compound & system & theory & remark & peak energy of the proposed reaction pathway with respect to the gaseous reactant [eV] \\
\hline
reaction Ir(C2H4)2(acac)* → Ir(CH3C(O)CC(CH3)O)(C2H4)2* + H* on Ir(111) precovered with 5.0 C2H5 per nm² & 1.61 nm² cell, acac: acetylacetonate & r²SCAN+rVV10//rev-vdW-DF2 & the same calculation in rev-vdW-DF2 missed its lab check on clean surfaces' barriers; the barrier may be far too high, as the top wasn't joined to the reactant; any barrier to entering the layer is left out; no saddle, as the path falls straight to the products & 1.04 \\
the reaction Cu(hfac)2* → Cu(hfac)* + hfac* on Al/Cu-terminated θ-CuAl2(101) & hfac: hexafluoroacetylacetonate & rev-vdW-DF2 & this method missed its lab check; the program warned about an electronic state; it probably has a faster way to split; no saddle was found on the path; further bonds break past the saddle; the top lies below the separated reactants or products & -3.88 \\
IrCl₃* ⟶ IrCl₂* + Cl* on a 12.7 nm⁻² H-precovered, Si-terminated IrSi(011) surface (b < a < c) & surface cell area 1.57 nm² & optB88-vdW//rev-vdW-DF2 & the same calculation in rev-vdW-DF2 missed its lab check on clean surfaces' barriers; the barrier may be too high, as the path starts above the reactants' lowest state; no saddle, and the path may rise further & -2.96 \\
Co(CH$_{2}$CHCH$_{2}$)(CO)$_{3}$(ads) → Co(CH$_{2}$CHCH$_{2}$)(CO)$_{2}$(ads) + CO(ads) on CoSi(100) (Co/Si termination, Co precoverage 20.5 nm⁻²) & supercell area of 1.56 nm² & r²SCAN+rVV10//rev-vdW-DF2 & the same calculation in rev-vdW-DF2 missed its lab check on clean surfaces' barriers; the energy of spin polarization is rev-vdW-DF2's; the barrier may be far too high, as the top wasn't joined to the reactant; no saddle, as the path falls straight to the products; the slab's lower magnetic state isn't used & -4.68 \\